Ga3AlP4 (Pmm2), Sn_Ga defect (site 2 of 2), 1 in 12 | GGA-PBEsol | unit-cell edge length a 3.865 Å | lattice constant b 7.734 Å | c lattice constant 5.471 Å | doped-site bond distance d_avg, averaged over the 4 nearest neighbours 2.512 Å | volume change per atom 1.301 %
TiCo2Al (P4/mmm), Fe_Al defect, 25% Fe | GGA-PBE | unit-cell edge length a 4.113 Å | c lattice constant 2.928 Å | doped-site bond distance d_avg, averaged over the 8 nearest neighbours 2.510 Å | volume change per atom -0.028 %